* C18H20CuN2O4 (P-1): r2SCAN+rVV10 44 component of the elastic stiffness tensor in Voigt notation 7.0 GPa, 55 component of the elastic stiffness tensor in Voigt notation 3.7 GPa, 66 component of the elastic stiffness tensor in Voigt notation 9.6 GPa, 14 component of the elastic stiffness tensor in Voigt notation 1.2 GPa, 15 component of the elastic stiffness tensor in Voigt notation -0.4 GPa, 16 component of the elastic stiffness tensor in Voigt notation -7.0 GPa
* YMgRh2 (Fm-3m, no. 225): r²SCAN 11 component of the elastic stiffness tensor in Voigt notation 187 GPa, 12 component of the elastic stiffness tensor in Voigt notation 85.5 GPa, 44 component of the elastic stiffness tensor in Voigt notation 50.4 GPa
* CaLa2RuO6 (P2_1/c, no. 14): r²SCAN 11 component of the elastic stiffness tensor in Voigt notation 229 GPa, 12 component of the elastic stiffness tensor in Voigt notation 143 GPa, 13 component of the elastic stiffness tensor in Voigt notation 101 GPa, 22 component of the elastic stiffness tensor in Voigt notation 189 GPa, 23 component of the elastic stiffness tensor in Voigt notation 114 GPa, 33 component of the elastic stiffness tensor in Voigt notation 208 GPa
* Zr2Ag3Al2 (Cmmm, no. 65): r²SCAN 11 component of the elastic stiffness tensor in Voigt notation 166 GPa, 12 component of the elastic stiffness tensor in Voigt notation 77.7 GPa, 13 component of the elastic stiffness tensor in Voigt notation 84.9 GPa, 22 component of the elastic stiffness tensor in Voigt notation 181 GPa, 23 component of the elastic stiffness tensor in Voigt notation 62.2 GPa, 33 component of the elastic stiffness tensor in Voigt notation 143 GPa
* TiRu3Al2 (P4/mmm, no. 123): r²SCAN 11 component of the elastic stiffness tensor in Voigt notation 384 GPa, 12 component of the elastic stiffness tensor in Voigt notation 141 GPa, 13 component of the elastic stiffness tensor in Voigt notation 146 GPa, 33 component of the elastic stiffness tensor in Voigt notation 380 GPa, 44 component of the elastic stiffness tensor in Voigt notation 99.9 GPa, 66 component of the elastic stiffness tensor in Voigt notation 126 GPa
* inverse spinel Zn2SnO4 (Imma, no. 74): r²SCAN 44 component of the elastic stiffness tensor in Voigt notation 92.0 GPa, 55 component of the elastic stiffness tensor in Voigt notation 76.4 GPa, 66 component of the elastic stiffness tensor in Voigt notation 43.3 GPa
* YVSeS3 (P-1, no. 2): r2SCAN+rVV10 45 component of the elastic stiffness tensor in Voigt notation 0.9 GPa, 46 component of the elastic stiffness tensor in Voigt notation -2.1 GPa, 56 component of the elastic stiffness tensor in Voigt notation 0.7 GPa
* Cu3TiTe2Se2 (Cmm2): r²SCAN 44 component of the elastic stiffness tensor in Voigt notation 16.9 GPa, 55 component of the elastic stiffness tensor in Voigt notation 18.1 GPa, 66 component of the elastic stiffness tensor in Voigt notation 18.5 GPa
* LaFeGe2 (P-1, no. 2): r²SCAN 44 component of the elastic stiffness tensor in Voigt notation 53.9 GPa, 55 component of the elastic stiffness tensor in Voigt notation 48.6 GPa, 66 component of the elastic stiffness tensor in Voigt notation 37.0 GPa, 14 component of the elastic stiffness tensor in Voigt notation 10.1 GPa, 15 component of the elastic stiffness tensor in Voigt notation 1.9 GPa, 16 component of the elastic stiffness tensor in Voigt notation 7.2 GPa
* Pd8SbAs2 (C2/m): r²SCAN 46 component of the elastic stiffness tensor in Voigt notation 4.5 GPa
* C15H15Cl5Cu5N3S3 (Cm, no. 8): r2SCAN+rVV10 11 component of the elastic stiffness tensor in Voigt notation 45.7 GPa, 12 component of the elastic stiffness tensor in Voigt notation 27.4 GPa, 13 component of the elastic stiffness tensor in Voigt notation 21.9 GPa, 22 component of the elastic stiffness tensor in Voigt notation 37.6 GPa, 23 component of the elastic stiffness tensor in Voigt notation 24.6 GPa, 33 component of the elastic stiffness tensor in Voigt notation 28.3 GPa
* AgMnF4 (P2_1/c, no. 14): r2SCAN+U 46 component of the elastic stiffness tensor in Voigt notation -5.9 GPa
* NbRuRhPd (Pmmm, no. 47): r²SCAN 44 component of the elastic stiffness tensor in Voigt notation 170 GPa, 55 component of the elastic stiffness tensor in Voigt notation 179 GPa, 66 component of the elastic stiffness tensor in Voigt notation 186 GPa
* Y6AgIn5 (Cmmm, no. 65): r²SCAN 44 component of the elastic stiffness tensor in Voigt notation 49.4 GPa, 55 component of the elastic stiffness tensor in Voigt notation 50.1 GPa, 66 component of the elastic stiffness tensor in Voigt notation 9.0 GPa
* Sc2FeRuRh4B2 (P4/mbm, no. 127): r²SCAN 11 component of the elastic stiffness tensor in Voigt notation 356 GPa, 12 component of the elastic stiffness tensor in Voigt notation 153 GPa, 13 component of the elastic stiffness tensor in Voigt notation 135 GPa, 33 component of the elastic stiffness tensor in Voigt notation 395 GPa, 44 component of the elastic stiffness tensor in Voigt notation 109 GPa, 66 component of the elastic stiffness tensor in Voigt notation 122 GPa
* V4NiPt5 (P4/mmm, no. 123): r²SCAN 11 component of the elastic stiffness tensor in Voigt notation 464 GPa, 12 component of the elastic stiffness tensor in Voigt notation 52.6 GPa, 13 component of the elastic stiffness tensor in Voigt notation 154 GPa, 33 component of the elastic stiffness tensor in Voigt notation 381 GPa, 44 component of the elastic stiffness tensor in Voigt notation 149 GPa, 66 component of the elastic stiffness tensor in Voigt notation 66.3 GPa
* BaRuRhAs2 (I-4m2): r²SCAN 11 component of the elastic stiffness tensor in Voigt notation 181 GPa, 12 component of the elastic stiffness tensor in Voigt notation 67.1 GPa, 13 component of the elastic stiffness tensor in Voigt notation 53.3 GPa, 33 component of the elastic stiffness tensor in Voigt notation 105 GPa, 44 component of the elastic stiffness tensor in Voigt notation 30.8 GPa, 66 component of the elastic stiffness tensor in Voigt notation 86.1 GPa
* Bi2FePd3O8 (P-1, no. 2): r2SCAN+U 11 component of the elastic stiffness tensor in Voigt notation 147 GPa, 12 component of the elastic stiffness tensor in Voigt notation 69.1 GPa, 13 component of the elastic stiffness tensor in Voigt notation 60.2 GPa, 22 component of the elastic stiffness tensor in Voigt notation 254 GPa, 23 component of the elastic stiffness tensor in Voigt notation 88.0 GPa, 33 component of the elastic stiffness tensor in Voigt notation 202 GPa
* Co3Te4 (C2/m, no. 12): r²SCAN 44 component of the elastic stiffness tensor in Voigt notation 52.7 GPa, 55 component of the elastic stiffness tensor in Voigt notation 44.1 GPa, 66 component of the elastic stiffness tensor in Voigt notation 37.2 GPa, 15 component of the elastic stiffness tensor in Voigt notation -11.2 GPa, 25 component of the elastic stiffness tensor in Voigt notation 3.8 GPa, 35 component of the elastic stiffness tensor in Voigt notation -4.5 GPa
* MnCo5Al6 (Cmmm, no. 65): r²SCAN 44 component of the elastic stiffness tensor in Voigt notation 150 GPa, 55 component of the elastic stiffness tensor in Voigt notation 153 GPa, 66 component of the elastic stiffness tensor in Voigt notation 61.9 GPa
* TbTiSi (P4/nmm, no. 129): r²SCAN 11 component of the elastic stiffness tensor in Voigt notation 148 GPa, 12 component of the elastic stiffness tensor in Voigt notation 84.5 GPa, 13 component of the elastic stiffness tensor in Voigt notation 48.0 GPa, 33 component of the elastic stiffness tensor in Voigt notation 176 GPa, 44 component of the elastic stiffness tensor in Voigt notation 60.6 GPa, 66 component of the elastic stiffness tensor in Voigt notation 94.9 GPa
* Cu2Mn3Sn(PO4)6 (P1, no. 1): r2SCAN+U 11 component of the elastic stiffness tensor in Voigt notation 171 GPa, 12 component of the elastic stiffness tensor in Voigt notation 112 GPa, 13 component of the elastic stiffness tensor in Voigt notation 80.5 GPa, 22 component of the elastic stiffness tensor in Voigt notation 210 GPa, 23 component of the elastic stiffness tensor in Voigt notation 101 GPa, 33 component of the elastic stiffness tensor in Voigt notation 176 GPa
* SrPdP2O7 (Imma, no. 74): r²SCAN 11 component of the elastic stiffness tensor in Voigt notation 77.8 GPa, 12 component of the elastic stiffness tensor in Voigt notation 49.6 GPa, 13 component of the elastic stiffness tensor in Voigt notation 38.2 GPa, 22 component of the elastic stiffness tensor in Voigt notation 130 GPa, 23 component of the elastic stiffness tensor in Voigt notation 56.5 GPa, 33 component of the elastic stiffness tensor in Voigt notation 173 GPa
* Ba2ZrNbO6 (Fm-3m, no. 225): r²SCAN 11 component of the elastic stiffness tensor in Voigt notation 333 GPa, 12 component of the elastic stiffness tensor in Voigt notation 93.9 GPa, 44 component of the elastic stiffness tensor in Voigt notation 82.5 GPa